Calculated properties

When Re2AuGa (P4/mmm) is calculated with DFT-PBE, the DOS near EF (about ±0.2 eV) is 0.775 states/eV per atom and the mean Fermi speed is 4.586 10⁵ m/s.
When As2 Co1 Ni1 Si2 (R3m) (+2.4% shear strain between [1-100] and [11-20]) is calculated with PET-OMat-S (machine-learned potential), the energy relative to the unstrained structure is 0.341 meV/atom and the shearing stress is 0.323 GPa.
We ran DFT-PBEsol on Al1 Mo1 N2 (P-3m1) (at 1.5 GPa) and found that its calculated band gap is 0.00 eV.
When Co8 Nb3 Ti1 (P-4m2) (-1% biaxial strain in the (001) plane) is calculated with DFT-PBE, the unit-cell parameter a is 4.695 Å, the unit-cell parameter c is 6.773 Å, the mass density is 8.875 g/cm3, the mean distance to the closest neighbouring atom is 2.478 Å, the d_min(Ti–first shell) is 2.754 Å and the longest Ti bond length in the first coordination shell is 2.879 Å.
We ran DFT-PBEsol on Ag1 Bi1 O3 (R-3) (-2.4% biaxial strain in the (0001) plane, other dimensions held) and found that its energy relative to the unstrained structure is 17.27 meV/atom and its mean biaxial stress (tension positive) is -8.034 GPa.
We ran DFT-PBEsol on Ga1 In3 P4 (I-43m) and found that its formation energy is 0.15 eV atom⁻¹.
When geikielite (MgTiO3) (R-3) is calculated with DFT-PBE, the static relative permittivity is 19.8. As measured, it has a static permittivity of 17.3 (ceramic, microwave, near 10 GHz; sintered at 1350 C from mechanically activated powder).
We ran DFT (LDA) on Al5 Ga1 P3 Sb3 (Cm) and found that its unit-cell parameter a is 21.18 Å, its b-axis length is 4.085 Å, its unit-cell parameter c is 7.102 Å, its mass density is 3.797 g/cm3, its mean distance to the closest neighbouring atom is 2.433 Å and its β angle of the conventional unit cell is 109.3 deg.